r²SCAN predicts that ThRhIn in P-62m has a K0 of 120 GPa. r2SCAN+rVV10 gives trigonal Mo₃CsCl₇ in P-31c a K0 of 17 GPa. r²SCAN predicts that tetragonal Ni₇Co₄Fe in P4/mmm has a K0 of 218 GPa. r²SCAN predicts that cubic Sc₂CdS₄ in Fd-3m has a K0 of 77 GPa. r²SCAN gives orthorhombic PZT 20/80 in Cmm2 a K0 of 84 GPa. r²SCAN predicts that monoclinic ZnAgCa in C2/m has a K0 of 53 GPa. r²SCAN gives hexagonal K₃Ta₃O₁₂B₂ in P-62m a K0 of 166 GPa. r²SCAN predicts that Ba8AgZn7(CO3)8F16 in P-6 has a K0 of 70 GPa. r²SCAN gives orthorhombic V₁₆OSe₁₅ in Fmm2 a K0 of 86 GPa. r2SCAN+rVV10 gives NiAs-type nickel bismuthide in P6₃/mmc a K0 of 107 GPa. r2SCAN+rVV10 gives tetragonal MnHg₄Te₄Se in I-4 a K0 of 44 GPa. r²SCAN predicts that cubic InAgZr in F-43m has a K0 of 100 GPa. r2SCAN+rVV10 predicts that FeSn3Ge8Te12 in P1 has a K0 of 32 GPa. r2SCAN+rVV10 gives tetragonal AlInCdS₄ in I-4 a K0 of 40 GPa. r²SCAN gives Ti3B2 in P4/mbm a K0 of 178 GPa. r²SCAN gives orthorhombic Ga₄Hf₅ in Pnma a K0 of 129 GPa. r²SCAN predicts that cubic Bi₇RuNi₈Y₈ in F-43m has a K0 of 87 GPa. r2SCAN+rVV10 gives tetragonal RuLa₅Te₄ in I4/m a K0 of 53 GPa. r²SCAN gives trigonal Ti₆ON₂ in P-31m a K0 of 193 GPa. r2SCAN+rVV10 predicts that arsenopyrite-type FeAsSe has a K0 of 141 GPa. r2SCAN+rVV10 predicts that monoclinic Mo₂FeAgO₈ in C2/c has a K0 of 38 GPa. r2SCAN+rVV10 gives orthorhombic AlCuSeS in I2₁2₁2₁ a K0 of 83 GPa. r2SCAN+rVV10 predicts that cubic PdCd₆O₈ in Fm-3m has a K0 of 141 GPa. r²SCAN predicts that triclinic V₃In₁₂PtO₂₈ in P1 has a K0 of 161 GPa. r²SCAN predicts that orthorhombic CrY₂SbO₇ in Imma has a K0 of 193 GPa. r2SCAN+rVV10 predicts that cubic VAcO₃ in Pm-3m has a K0 of 198 GPa. r2SCAN+U gives rhombohedral MnCaF₆ in R-3 a K0 of 15 GPa. r2SCAN+rVV10 predicts that AgCu3Ga4Te8 in P1 has a K0 of 56 GPa. r2SCAN+U gives Zn3Ni3(AsO4)4 in P21/c a K0 of 76 GPa. r²SCAN gives rhombohedral Ga₂Zr₅C₃ in R-3m a K0 of 147 GPa. r2SCAN+rVV10 predicts that cubic Pt₄Sc₃Li in Im-3m has a K0 of 143 GPa. r²SCAN gives LiRh3 in Imm2 a K0 of 200 GPa.